With PBEsol, we obtain for the (101) surface of V6Si5 (Ibam) a work function of 4.40 eV.

Calculations on zinc-blende CdTe (F-43m, cubic) with rev-vdW-DF2 yield a net moment of 0.00 μB/atom.